Computed values

* In$_{4}$SnSb$_{2}$Se (I$\bar{4}$2m): MACE-MPA-0 (machine-learned potential) lowest optical phonon frequency at Γ (imaginary shown as negative) 42.08 cm^-1
* Ti6NbAl5 (Cmmm), +2.4% biaxial strain in the (010) plane: PBEsol density of states within about 0.4 eV of the Fermi energy 0.908 states/eV per atom, ΔE vs. the undeformed cell 13.43 meV per atom, average of the two in-plane principal stresses (tension taken as positive) 5.271 GPa
* C$_{4}$F$_{6}$ (R$\bar{3}$m), P = 6 GPa: LDA volume 10 Å³/atom
* potassium mercury telluride (KHgTe) (C2/m): MACE-MPA-0 (machine-learned potential) bulk elastic modulus 16 GPa